Computed values

PBEsol gives a (110) slab of SiO$_2$ (about 12 Å thick, with Se for the outermost O) a calculated minimum direct energy gap of 2.630 eV. PBEsol gives a neutral Ru vacancy (site 2 of 2) in ordered W$_{0.5}$Mo$_{0.5}$Ru$_3$ in P$\bar{6}$m2 (24-atom cell) a mean radial displacement of the defect's first coordination shell (positive outward) of -0.013 Å and a largest displacement magnitude among host-lattice atoms of 0.041 Å. HSE06@PBE gives a (110) slab of SrS (about 8 Å thick, with Ca for the outermost Sr) an electron affinity (EA) of 1.98 eV. MACE-MPA-0 (machine-learned potential) gives ordered InP$_{0.5}$Sb$_{0.5}$ in R$\bar{3}$m an enthalpy of formation of 0.02 eV per atom. PBE predicts that a neutral Rb vacancy (site 1 of 8) in Rb in P1 (24-atom cell) has a mean radial displacement of the defect's first coordination shell (positive outward) of -0.144 Å and a largest displacement magnitude among host-lattice atoms of 0.469 Å. PBE predicts that ordered ZnSe$_{0.25}$S$_{0.75}$ in P$\bar{4}$3m has a highest Γ-point phonon frequency of the simulation cell of 294.8 cm-1 and a ZnS–ZnSe mixing energy (F$\bar{4}$3m endmembers as reference) of 7.958 meV atom⁻¹. SevenNet-l3i5 (machine-learned potential) predicts that ordered Cd$_{0.4}$Zn$_{0.6}$Te in I$\bar{4}$m2 has a Hill shear modulus of 16.00 GPa, an E$_{VRH}$ of 42.35 GPa, a C$_{11}$ of 66.25 GPa, a C$_{12}$ of 19.36 GPa, a C$_{13}$ of 33.96 GPa and a C$_{33}$ of 53.08 GPa. PBEsol gives the (010) surface plane of Au$_2$O$_3$ in Fdd2 (6.4 Å film) an E$_{vac}$ − E$_{VBM}$ of 6.54 eV. MACE-MPA-0 (machine-learned potential) gives a neutral O vacancy (site 1 of 4) in ordered Ge$_{0.5}$Si$_{0.5}$O$_2$ in Pc (24-atom cell, from the pure elements) an energy of formation of 3.65 eV. LDA predicts that an ultrathin sheet of 2H epsilon-GaSe (2 layers) has a cleavage energy of 0.14 J m-2. PBE gives the (11$\bar{2}$0) surface plane of Al$_4$PAsSb$_2$ in R3m (10.5 Å film) an E$_{surf}$ of 0.51 J m-2. PBEsol+D3(BJ) predicts that the (11$\bar{2}$0) surface plane of ordered Mg$_{0.5}$Zn$_{0.5}$Se in R3m (10.2 Å film) has an E$_{vac}$ − E$_{VBM}$ of 5.89 eV. PET-OMAD-S (machine-learned potential) predicts that the (010) surface plane of Mo$_2$TaTi in Imm2 (6.7 Å film) has an E$_{surf}$ of 2.66 J m-2. r2SCAN predicts that Al$_4$GaInN$_6$ in Cm has a Hill shear modulus of 109.5 GPa, an E$_{VRH}$ of 276.4 GPa, a GaAl$_2$N$_3$–InAl$_2$N$_3$ mixing energy (Cmc21 endmembers as reference) of 13.18 meV atom⁻¹, a Poisson's ratio (Hill) of 0.263, an estimated Vickers hardness (empirical correlation) of 16.53 GPa and an isotropic aggregate V$_P$ of 8.604 km/s. r2SCAN gives a neutral Ag vacancy in AgTcO4 in I41/a (24-atom cell) a calculated widest band gap in the vicinity of the Fermi level of 1.661 eV and a calculated energy gap between occupied and unoccupied states of 0.000 eV. rSCAN predicts that a neutral Sn vacancy in SnGe$_2$SeTe$_2$ in P3m1 (24-atom cell, from the pure elements) (remark: doubtful: it includes the strain energy of another functional's geometry) has an energy of formation of 0.19 eV.